[HISS] Ti2CrRuN4 (space group P-6m2): density of states within about 0.2 eV of the Fermi level = 0.339 states/eV per atom
[DFT-PBEsol] IrCo4Pt2 (space group R3m): density of states within about 0.2 eV of the Fermi level = 1.161 states/eV per atom, spin polarisation near the Fermi level = -28.62 %, largest spin moment on one atom = 1.766 μB
[DFT-PBEsol] Fe7Pd3 (space group P3m1, #156), same cell size and shape as Fe7Co3 (remark: doubtful: it relaxed to a cell whose proportions differ from the given one's by over 8%): density of states within about 0.2 eV of the Fermi level = 1.111 states/eV per atom, spin polarisation near the Fermi level = -3.86 %, largest spin moment on one atom = 0.742 μB
[DFT-PBEsol] VMn2Sn (space group P4/mmm, #123) (remark: doubtful): density of states within about 0.2 eV of the Fermi level = 0.716 states/eV per atom, mean Fermi velocity = 2.774 10⁵ m/s, spin polarisation near the Fermi level = -12.72 %, largest spin moment on one atom = 1.916 μB
[WC] Mn5Co (space group P-62m, #189), shear strain of +3% between the [0001] and [11-20] directions: density of states within about 0.2 eV of the Fermi level = 1.250 states/eV per atom
[DFT-r2SCAN] Zn4PbTe5 (space group R-3m, #166): density of states within about 0.2 eV of the Fermi level = 0.262 states/eV per atom
[GAM] TaW7 (space group Immm, #71): density of states within about 0.2 eV of the Fermi level = 0.302 states/eV per atom
[PBEsol+SOC] Mn2InN (space group P63/mmc, #194) (remark: not the ground state): density of states within about 0.2 eV of the Fermi level = 0.876 states/eV per atom, largest spin moment on one atom = 1.711 μB, largest orbital moment on one atom, in size = 0.005 μB